one Ar atom on a free-standing h-BN sheet one atomic layer thick with a hole made by removing two fused six-membered rings, its 8 edge atoms each bearing a single H, at the top of the barrier to passing through, sides of the relaxed defect inequivalent, one called upper by r2SCAN+rVV10 => widening of the opening (mean in-plane move of the nearest N atoms away from the guest) 0.07 Å